Computed values

With PBEsol+DMFT, we obtain for monoclinic Fe2Pd8Sb (C2/m) a largest local d moment surviving at long times in the paramagnet of 2.995 μ_B and a largest instantaneous d-electron local moment of 3.096 μ_B.
With PBEsol+DMFT, we obtain for In substituting for Mn in L12 MnNi3 (Pm-3m) (1 in 8) a largest local d moment surviving at long times in the paramagnet of 3.489 μ_B and a largest instantaneous d-electron local moment of 3.659 μ_B.
Calculations on rhombohedral MoAl5 (R-3c) with PBEsol+DMFT yield a largest local d moment surviving at long times in the paramagnet of 0.035 μ_B and a largest instantaneous d-electron local moment of 1.726 μ_B.
With PBEsol+DMFT, we obtain for a (10-11)-cut slab of IrRh2In4 (around 8 Å in thickness, indices relative to the ordered structure's axes) a largest local d moment surviving at long times in the paramagnet of 0.084 μ_B, a largest instantaneous d-electron local moment of 1.134 μ_B and a quasiparticle mass enhancement of 1.078.
Calculations on a neutral Ta vacancy (site 2 of 3) in Ta3CrAl2C2 (P3m1) (32-atom cell) with PBEsol+DMFT yield a largest local d moment surviving at long times in the paramagnet of 0.345 μ_B and a largest instantaneous d-electron local moment of 1.993 μ_B.
Calculations on Ni4ZnO5 (C2/m) with PBEsol+DMFT (remark: not the ground state) yield a largest local d moment surviving at long times in the paramagnet of 1.888 μ_B and a largest instantaneous d-electron local moment of 1.916 μ_B.
Calculations on cubic HfMn4In (F-43m) with PBEsol+DMFT yield a largest local d moment surviving at long times in the paramagnet of 0.993 μ_B and a largest instantaneous d-electron local moment of 2.251 μ_B.
With PBEsol+DMFT, we obtain for MnPtCu2 (P4/mmm) a largest local d moment surviving at long times in the paramagnet of 3.805 μ_B and a largest instantaneous d-electron local moment of 3.909 μ_B.
With PBEsol+DMFT, we obtain for triclinic CsVS3 (P-1) a largest local d moment surviving at long times in the paramagnet of 0.602 μ_B, a largest instantaneous d-electron local moment of 1.838 μ_B and a quasiparticle mass enhancement of 1.813.
Calculations on the (11-20) surface of Pt7Ni2 (P-31m) (4.7 Å film) with PBEsol+DMFT yield a largest local d moment surviving at long times in the paramagnet of 0.567 μ_B, a largest instantaneous d-electron local moment of 1.076 μ_B and a quasiparticle mass enhancement of 1.683.
Calculations on cubic ZrCoNiZn (F-43m) with PBEsol+DMFT yield a largest local d moment surviving at long times in the paramagnet of 0.409 μ_B, a largest instantaneous d-electron local moment of 1.447 μ_B and a quasiparticle mass enhancement of 1.492.
With PBEsol+DMFT, we obtain for a neutral Mg antisite on the Cr site in rhombohedral Mg2Cr3GaS8 (R-3m) (cell size N_atoms = 28) (remark: not the ground state) a largest local d moment surviving at long times in the paramagnet of 3.097 μ_B and a largest instantaneous d-electron local moment of 3.312 μ_B.